{"compound": "Y₄ScS₅", "space_group": "I4/mmm", "system": "neutral Vac_{S} (next to 6 Y), 50-atom supercell, referenced to the pure elements", "method": "r2SCAN+SOC", "remark": "doubtful: it includes the strain energy of another functional's geometry", "formation energy [eV]": 4.4}
{"compound": "Sc₄Rh₂CoZn", "space_group": "R3̄m", "system": "Ag_{Rh}, 1/8 substitution", "method": "r2SCAN", "lattice constant a [Å]": 4.557, "lattice constant c [Å]": 22.46, "mean distance from the doped site to its 14 nearest neighbours [Å]": 3.021, "change in volume per atom [%]": 1.332}